{"compound": "Tl2Sb2O(PO4)2", "space_group": "P21/c", "system": "(001) surface", "method": "GGA-PBEsol", "specific surface energy [J m⁻²]": 0.16}